Calculated properties

- FrIn₃I₈ (P3̄m1): r2SCAN+rVV10 NN In–I separation 2.70 Å, NN Fr–I separation 3.94 Å